- tetragonal Sm3Si6N11 (space group P4bm): r2SCAN (remark: signs depend on the cell's orientation) second-harmonic coefficient (d31) 3.78 pm/V, second-harmonic coefficient (d33) -2.67 pm/V